Calculated properties

PBE+D3(BJ) predicts that CdI2-type silicon disulfide (space group P-3m1) has a relative total energy (Ibam phase taken as zero) of 24.97 meV per atom.